Simulation summary

[r²SCAN] As2Te3, 2D slab: a = 4.049 Å, distance between the outermost atomic planes = 6.910 Å
[r²SCAN] Zr5Al2Sn [Fmmm], Ti substituting for Zr (14-fold site), 1 in 20: a = 10.39 Å, b-axis length = 10.40 Å, lattice parameter c = 12.56 Å, average distance from the dopant site to its 14 nearest neighbors = 3.164 Å, change in average atomic volume = -0.878 %
[r²SCAN] HfRuPdGa [I-4m2, no. 119]: a = 4.227 Å, lattice parameter c = 6.977 Å, mass density = 12.14 g cm⁻³, average nearest-neighbor distance = 2.740 Å, smallest interatomic separation = 2.740 Å
[r²SCAN] MgFe6Ge4 [R-3m, no. 166]: a = 5.094 Å, lattice parameter c = 20.05 Å, mass density = 7.184 g cm⁻³, average nearest-neighbor distance = 2.509 Å, smallest interatomic separation = 2.486 Å
[r²SCAN] ordered Ge1.5Si1.5N4 [P3, no. 143], Ga_Ge center (site 1 of 2), 1 out of 6: a = 7.992 Å, lattice parameter c = 5.828 Å, average distance from the dopant site to its 4 nearest neighbors = 1.898 Å, change in average atomic volume = 0.953 %
[r²SCAN] Nb2C [P-3m1, no. 164], Sn_Nb center, 1 out of 18: a = 3.137 Å, lattice parameter c = 5.003 Å, average distance from the dopant site to its 3 nearest neighbors = 2.459 Å, change in average atomic volume = 0.701 %
[GGA-PBEsol] BaGd2PdO5 [P4/mbm, no. 127], Rb_Ba center, 1 out of 4: a = 6.569 Å, lattice parameter c = 5.823 Å, average distance from the dopant site to its 14 nearest neighbors = 3.093 Å, change in average atomic volume = 0.293 %
[GGA-PBEsol] Li3LaAs2, (10-10) film, about 11 Å thick: a = 4.308 Å, b-axis length = 6.960 Å, average nearest-neighbor distance = 2.594 Å, distance between the outermost atomic planes = 10.07 Å
[r²SCAN] ZnInF5 [C2/c, no. 15]: a = 8.705 Å, b-axis length = 6.498 Å, lattice parameter c = 7.307 Å
[HSE06+D3] GaSF [Pnnm, no. 58], P_S center, 1 out of 8: a = 5.072 Å, b-axis length = 11.53 Å, lattice parameter c = 3.682 Å, average distance from the dopant site to its 3 nearest neighbors = 2.322 Å, change in average atomic volume = 0.096 %
[GGA-PBEsol] TaRuCo2 [I4/mmm, no. 139]: a = 3.691 Å, lattice parameter c = 7.376 Å, mass density = 13.22 g cm⁻³, average nearest-neighbor distance = 2.609 Å, smallest interatomic separation = 2.609 Å
[HSE06] MgCd5S4Te2 [P3m1, no. 156]: a = 4.309 Å, lattice parameter c = 21.04 Å